Calculated properties

According to r2SCAN on r2SCAN+rVV10 geometries, a surface Ru atom (bonded to 9 Ru, and to I and Hf of the adsorbate; 0.1 Å above the adsorbate-free surface's top heavy atom; one of 2 alike) beside intact adsorbed HfI4 on bare Ru(0001) (coverage 0.99 per nm²) (remark: partly dissociated, with a bond stretched by over 18%) has a ground-state Bader charge of Ru of -0.16 e and a final-state partial charge on Ru from Bader analysis, including the charge of the core hole of -0.41 e.